Simulation summary

4H-SiC, palladium substitutional on carbon (PdC), 4H structure, h site of the C sublattice, 1e20 uncharged defects per cm³, mean over all directions by PBEsol (partly with r2SCAN force constants) + T-matrix and Boltzmann transport (remark: the same calculation in r2SCAN missed its lab check; from a small supercell, whose images affect the defect strongly) -> phonon thermal conductivity k_ph at 300 K for a Casimir length of 20 nm 22.8 W m⁻¹ K⁻¹, phonon thermal conductivity k_ph at 300 K for a Casimir length of 100 nm 44.4 W m⁻¹ K⁻¹, phonon thermal conductivity k_ph at 300 K for a Casimir length of 1000 nm 66.7 W m⁻¹ K⁻¹